Computed values

Within harmonic transition-state theory on r2SCAN+rVV10//rev-vdW-DF2, the reaction Mo((CH3)3CN)2Cl* + Al(CH3)3Cl* → Mo((CH3)3CN)2(CH3)Cl* + Al(CH3)2Cl* on Mo(110) (remark: the same calculation in rev-vdW-DF2 missed its lab check on barriers; a pose with a barely broken bond is lower; the path may rise further; a lower minimum lies just before the saddle; only an estimate, as no saddle converged; further bonds break past the saddle) is found to have a base-10 logarithm of the per-site forward rate constant in s⁻¹ at 200 °C and unit coverages of 6.5, a base-10 logarithm of the per-site forward rate constant in s⁻¹ at 300 °C and unit coverages of 7.2 and a base-10 logarithm of the per-site forward rate constant in s⁻¹ at 400 °C and unit coverages of 7.6.
Within harmonic transition-state theory on rev-vdW-DF2, the reaction Rh(C2H4)2(acac)* → Rh(C2H4)(acac)* + C2H4* on Rh(211) precovered with 11.2 B per nm² (1.78 nm² cell, acac: acetylacetonate) (remark: this method missed its lab check on clean surfaces' barriers; DFT didn't follow the whole path; may be too fast, as any rise to the separated fragments isn't counted) is found to have a log10 k$_{fwd}$ (s⁻¹) at 200 °C of 12.3, a log10 k$_{fwd}$ (s⁻¹) at 300 °C of 12.5, a log10 k$_{fwd}$ (s⁻¹) at 400 °C of 12.7 and a log10 of the reactive sticking probability at 300 °C of 0.0.
the reaction (CH3)2NNH2* → CH3N(CH2)NH2* + H* on Ir(111) precovered with 1.9 (MeCp) per nm² (1.61 nm² cell) was studied in harmonic transition-state theory on r2SCAN+rVV10//rev-vdW-DF2 (remark: the same calculation in rev-vdW-DF2 missed its lab check on clean surfaces' barriers; may be too fast, as any rise to the separated fragments isn't counted), where its log10 k$_{fwd}$ (s⁻¹) at 200 °C equals 5.5, its log10 k$_{fwd}$ (s⁻¹) at 300 °C equals 6.7 and its log10 k$_{fwd}$ (s⁻¹) at 400 °C equals 7.6.
Within harmonic transition-state theory on RPBE//rev-vdW-DF2, the reaction Ru(chd)(CO)3* + O* → Ru(cyclo[CH2CHCHCHCHCH])(CO)3* + OH* on Ru(10-15) precovered with 5.9 O per nm² (1.69 nm² cell, chd: 1,3-cyclohexadiene) (remark: a ligand is bound by another atom than usual; the layer rearranges into a higher form than its reference, and a lower one may exist; an adsorbed state may be short-lived; the search may have missed a lower arrangement of the layer; may be too fast, as any rise to the separated fragments isn't counted) is found to have a base-10 logarithm of the per-site forward rate constant in s⁻¹ at 200 °C and unit coverages of -2.0, a base-10 logarithm of the per-site forward rate constant in s⁻¹ at 300 °C and unit coverages of 0.6 and a base-10 logarithm of the per-site forward rate constant in s⁻¹ at 400 °C and unit coverages of 2.4.